Calculated properties

optPBE-vdW run on intermetallic Ru5Ir6Co (space group Immm, no. 71), (001)-oriented surface, d_slab = 17.0 Å (remark: doubtful: it includes the strain energy of another functional's geometry) finished: E_surf = 3.1 J m-2
r2SCAN+rVV10 run on nickel copper selenide (Ni4CuSe8) (space group F-43m, no. 216), (001)-oriented surface, d_slab = 4.9 Å finished: vacuum work function = 5.5 eV
PBEsol run on Hf3 S5 Se3 Zr1 (space group P3m1, no. 156), vanadium on the Hf site (site 2 of 3), 1 of 9 replaced (remark: doubtful: the moment doesn't fit the electron count, so bands are partly filled on this k-mesh) finished: total magnetization of the cell = 1.226 μ_B, largest atomic spin magnetic moment = 1.525 μ_B
HSE06 run on RbKCd2As2 (space group P-3m1), neutral Rb vacancy, 24-atom cell, from the pure elements (remark: doubtful: it includes the strain energy of another functional's geometry) finished: formation enthalpy = 2.3 eV
PBEsol run on S1 Sb1 U1 (space group P4/nmm, no. 129), (100)-oriented surface, d_slab = 10.0 Å finished: calculated band-gap energy = 0.0 eV
r2SCAN run on NbCoGe (space group Pnma) finished: D(E) averaged from about 0.4 eV below to about 0.4 eV above E_F = 0.538 states/eV per atom
HSE06 run on LaIrZn (space group Pnma), neutral La vacancy, 24-atom cell, from the pure elements (remark: doubtful: it includes the strain energy of another functional's geometry) finished: formation enthalpy = 4.0 eV
HSE06 run on Ti3CrRu4 (space group P4/mmm) finished: magnetic moment per atom = 0.3 μB/atom